Simulation summary

Within r2SCAN + spin-orbit coupling + Boltzmann transport with a constant mean free path, BaCu8As4 (I4/m) (r2SCAN structure) (remark: not checked against measurements) is found to have a [ρ(B) − ρ(0)]/ρ(0) (orbital, B ⊥ J, mean of three axes, Bλ = 100 T nm) of 2.2 %, a [ρ(B) − ρ(0)]/ρ(0) (orbital, B ⊥ J, mean of three axes, Bλ = 1000 T nm) of 53 %, a three-axis-averaged longitudinal orbital magnetoresistance at Bλ = 100 T·nm of 1.1 % and a three-axis-averaged longitudinal orbital magnetoresistance at Bλ = 1000 T·nm of 22 %.
Within r2SCAN + Boltzmann transport with a constant mean free path, BiPdSe (P213, cubic) (at the r2SCAN equilibrium geometry) (remark: not checked against measurements) is found to have a [ρ(B) − ρ(0)]/ρ(0) (orbital, B ⊥ J, mean of three axes, Bλ = 100 T nm) of 1.8 %, a [ρ(B) − ρ(0)]/ρ(0) (orbital, B ⊥ J, mean of three axes, Bλ = 1000 T nm) of 72 %, a three-axis-averaged longitudinal orbital magnetoresistance at Bλ = 100 T·nm of 0.98 % and a three-axis-averaged longitudinal orbital magnetoresistance at Bλ = 1000 T·nm of 24 %.
barium disilicide (BaSi2) (P6/mmm, hexagonal) (at the r2SCAN equilibrium geometry) was studied in r2SCAN + spin-orbit coupling + Boltzmann transport with a constant mean free path (remark: not checked against measurements; the lattice has imaginary phonons at 295 K in one or more functionals), where its [ρ(B) − ρ(0)]/ρ(0) (orbital, B ⊥ J, mean of three axes, Bλ = 100 T nm) equals 1.3 %, its [ρ(B) − ρ(0)]/ρ(0) (orbital, B ⊥ J, mean of three axes, Bλ = 1000 T nm) equals 49 %, its three-axis-averaged longitudinal orbital magnetoresistance at Bλ = 100 T·nm equals 0.90 % and its three-axis-averaged longitudinal orbital magnetoresistance at Bλ = 1000 T·nm equals 31 %.
Within r2SCAN + spin-orbit coupling + Boltzmann transport with a constant mean free path, Ir4Si5 (P21/m, monoclinic) (geometry optimized at the r²SCAN level, axis convention b < a < c) (remark: not checked against measurements) is found to have a [ρ(B) − ρ(0)]/ρ(0) (orbital, B ⊥ J, mean of three axes, Bλ = 100 T nm) of 0.86 %, a [ρ(B) − ρ(0)]/ρ(0) (orbital, B ⊥ J, mean of three axes, Bλ = 1000 T nm) of 31 %, a three-axis-averaged longitudinal orbital magnetoresistance at Bλ = 100 T·nm of 0.24 % and a three-axis-averaged longitudinal orbital magnetoresistance at Bλ = 1000 T·nm of 8.4 %.
Within PBEsol + Boltzmann transport with a constant mean free path, A7 P (R-3m) (r2SCAN structure) (remark: not checked against measurements; without dispersion, so weakly bound layers or chains may lie too far apart) is found to have a [ρ(B) − ρ(0)]/ρ(0) (orbital, B ⊥ J, mean of three axes, Bλ = 100 T nm) of 4.8 %, a [ρ(B) − ρ(0)]/ρ(0) (orbital, B ⊥ J, mean of three axes, Bλ = 1000 T nm) of 130 %, a three-axis-averaged longitudinal orbital magnetoresistance at Bλ = 100 T·nm of 2.3 % and a three-axis-averaged longitudinal orbital magnetoresistance at Bλ = 1000 T·nm of 40 %.
Lu4C7 (P21/c, monoclinic) (crystal structure from r2SCAN, cell edges a, c, b in order of increasing length) was studied in LAK + Boltzmann transport with a constant mean free path (remark: not checked against measurements; its Fermi surface is small, so slight doping could change this greatly; it has a gap, or nearly one, in some functional, so may be no metal), where its [ρ(B) − ρ(0)]/ρ(0) (orbital, B ⊥ J, mean of three axes, Bλ = 100 T nm) equals 3.6 %, its [ρ(B) − ρ(0)]/ρ(0) (orbital, B ⊥ J, mean of three axes, Bλ = 1000 T nm) equals 200 %, its three-axis-averaged longitudinal orbital magnetoresistance at Bλ = 100 T·nm equals 0.46 % and its three-axis-averaged longitudinal orbital magnetoresistance at Bλ = 1000 T·nm equals 2.5 %.
Within r2SCAN + Boltzmann transport with a constant mean free path, cubic rhodium silicide (P213, cubic) (at the r2SCAN equilibrium geometry) (remark: not checked against measurements) is found to have a [ρ(B) − ρ(0)]/ρ(0) (orbital, B ⊥ J, mean of three axes, Bλ = 100 T nm) of 1.7 %, a [ρ(B) − ρ(0)]/ρ(0) (orbital, B ⊥ J, mean of three axes, Bλ = 1000 T nm) of 66 %, a three-axis-averaged longitudinal orbital magnetoresistance at Bλ = 100 T·nm of 0.32 % and a three-axis-averaged longitudinal orbital magnetoresistance at Bλ = 1000 T·nm of 5.7 %.
Ni8Bi8SI (P4, tetragonal) (at the r2SCAN equilibrium geometry) was studied in LAK + Boltzmann transport with a constant mean free path (remark: not checked against measurements), where its [ρ(B) − ρ(0)]/ρ(0) (orbital, B ⊥ J, mean of three axes, Bλ = 100 T nm) equals 2.5 %, its [ρ(B) − ρ(0)]/ρ(0) (orbital, B ⊥ J, mean of three axes, Bλ = 1000 T nm) equals 71 %, its three-axis-averaged longitudinal orbital magnetoresistance at Bλ = 100 T·nm equals 0.92 % and its three-axis-averaged longitudinal orbital magnetoresistance at Bλ = 1000 T·nm equals 18 %.
HfRhSi (Pnma, orthorhombic) (geometry optimized at the r²SCAN level, axis convention b < a < c) was studied in PBEsol + Boltzmann transport with a constant mean free path (remark: not checked against measurements), where its [ρ(B) − ρ(0)]/ρ(0) (orbital, B ⊥ J, mean of three axes, Bλ = 100 T nm) equals 1.2 %, its [ρ(B) − ρ(0)]/ρ(0) (orbital, B ⊥ J, mean of three axes, Bλ = 1000 T nm) equals 33 %, its three-axis-averaged longitudinal orbital magnetoresistance at Bλ = 100 T·nm equals 0.62 % and its three-axis-averaged longitudinal orbital magnetoresistance at Bλ = 1000 T·nm equals 15 %.
C15 NbBe2 (at the r2SCAN equilibrium geometry) was studied in HSE06 + Boltzmann transport with a constant mean free path (remark: not checked against measurements), where its [ρ(B) − ρ(0)]/ρ(0) (orbital, B ⊥ J, mean of three axes, Bλ = 100 T nm) equals 1.3 %, its [ρ(B) − ρ(0)]/ρ(0) (orbital, B ⊥ J, mean of three axes, Bλ = 1000 T nm) equals 55 %, its three-axis-averaged longitudinal orbital magnetoresistance at Bλ = 100 T·nm equals 0.89 % and its three-axis-averaged longitudinal orbital magnetoresistance at Bλ = 1000 T·nm equals 21 %.
η2-CuAl (C2/m) (r2SCAN structure, axes b < c < a) was studied in HSE06 + Boltzmann transport with a constant mean free path (remark: not checked against measurements), where its [ρ(B) − ρ(0)]/ρ(0) (orbital, B ⊥ J, mean of three axes, Bλ = 100 T nm) equals 1.8 %, its [ρ(B) − ρ(0)]/ρ(0) (orbital, B ⊥ J, mean of three axes, Bλ = 1000 T nm) equals 33 %, its three-axis-averaged longitudinal orbital magnetoresistance at Bλ = 100 T·nm equals 0.96 % and its three-axis-averaged longitudinal orbital magnetoresistance at Bλ = 1000 T·nm equals 18 %.
Chevrel phase LuMo6S8 (at the r2SCAN equilibrium geometry) was studied in PBEsol + Boltzmann transport with a constant mean free path (remark: not checked against measurements), where its [ρ(B) − ρ(0)]/ρ(0) (orbital, B ⊥ J, mean of three axes, Bλ = 100 T nm) equals 1.2 %, its [ρ(B) − ρ(0)]/ρ(0) (orbital, B ⊥ J, mean of three axes, Bλ = 1000 T nm) equals 31 %, its three-axis-averaged longitudinal orbital magnetoresistance at Bλ = 100 T·nm equals 0.49 % and its three-axis-averaged longitudinal orbital magnetoresistance at Bλ = 1000 T·nm equals 16 %.
skutterudite nickel triphosphide (at the r2SCAN equilibrium geometry) was studied in LAK + Boltzmann transport with a constant mean free path (remark: not checked against measurements), where its [ρ(B) − ρ(0)]/ρ(0) (orbital, B ⊥ J, mean of three axes, Bλ = 100 T nm) equals 3.3 %, its [ρ(B) − ρ(0)]/ρ(0) (orbital, B ⊥ J, mean of three axes, Bλ = 1000 T nm) equals 75 %, its three-axis-averaged longitudinal orbital magnetoresistance at Bλ = 100 T·nm equals 1.4 % and its three-axis-averaged longitudinal orbital magnetoresistance at Bλ = 1000 T·nm equals 25 %.
WC-type NbN (P-6m2) (r2SCAN structure) was studied in PBEsol + Boltzmann transport with a constant mean free path (remark: not checked against measurements), where its [ρ(B) − ρ(0)]/ρ(0) (orbital, B ⊥ J, mean of three axes, Bλ = 100 T nm) equals 0.82 %, its [ρ(B) − ρ(0)]/ρ(0) (orbital, B ⊥ J, mean of three axes, Bλ = 1000 T nm) equals 57 %, its three-axis-averaged longitudinal orbital magnetoresistance at Bλ = 100 T·nm equals 0.024 % and its three-axis-averaged longitudinal orbital magnetoresistance at Bλ = 1000 T·nm equals 1.0 %.
Within r2SCAN + Boltzmann transport with a constant mean free path, Sr2Bi3 (Pnna) (r2SCAN structure, axes c < b < a) (remark: not checked against measurements; without dispersion, so weakly bound layers or chains may lie too far apart) is found to have a [ρ(B) − ρ(0)]/ρ(0) (orbital, B ⊥ J, mean of three axes, Bλ = 100 T nm) of 3.5 %, a [ρ(B) − ρ(0)]/ρ(0) (orbital, B ⊥ J, mean of three axes, Bλ = 1000 T nm) of 130 %, a three-axis-averaged longitudinal orbital magnetoresistance at Bλ = 100 T·nm of 1.0 % and a three-axis-averaged longitudinal orbital magnetoresistance at Bλ = 1000 T·nm of 9.3 %.
TaSn2 (Fddd, orthorhombic) (r2SCAN-relaxed structure, a < b < c) was studied in PBEsol + Boltzmann transport with a constant mean free path (remark: not checked against measurements), where its [ρ(B) − ρ(0)]/ρ(0) (orbital, B ⊥ J, mean of three axes, Bλ = 100 T nm) equals 4.7 %, its [ρ(B) − ρ(0)]/ρ(0) (orbital, B ⊥ J, mean of three axes, Bλ = 1000 T nm) equals 95 %, its three-axis-averaged longitudinal orbital magnetoresistance at Bλ = 100 T·nm equals 2.1 % and its three-axis-averaged longitudinal orbital magnetoresistance at Bλ = 1000 T·nm equals 29 %.